a-SiOC (9 at.% C, H-free, Si42C10O64 supercell), reaction Si-C + HCl → Si-Cl + H-C of one molecule with one Si-C bond, in the product, for one typical 1.89 Å Si–C bond, with the attacked Si bonded to 2 O and 2 C and the leaving C to 4 Si at 82°, 112° and 120° to the bond | r2SCAN+rVV10 (remark: the glass is a bond-switching model) | Si–C distance (attacked atom to leaving atom): 2.96 angstrom | Si(attacked)–Cl(molecule) distance: 2.10 angstrom | Cl–H distance (Cl from the molecule, H the transferred atom): 2.61 angstrom | internuclear distance r from the migrating H to the leaving-group C: 1.10 angstrom
hydrogenated amorphous silicon carbide (SiC:H) with 42% H (modelled as Si40C44H60), reaction Si-C + HBr → Si-Br + H-C of one molecule with one Si-C bond, at one 1.89 Å bond picked for a low product, with the attacked Si bonded to 4 C, and the leaving C to 1 H and 3 Si at angles of 84°, 113° and 116° to the bond, in the product | r2SCAN+rVV10 (remark: the glass is a bond-switching model) | Si–C distance (attacked atom to leaving atom): 3.48 angstrom | Si(attacked)–Br(molecule) distance: 2.28 angstrom | Br–H distance (Br from the molecule, H the transferred atom): 2.54 angstrom | internuclear distance r from the migrating H to the leaving-group C: 1.09 angstrom